{"formula": "Rb2OsF6", "sg": "P-3m1", "case": "neutral F interstitial, 27-atom cell, from the pure elements", "xc": "GGA-PBEsol", "energy of formation [eV]": -1.8}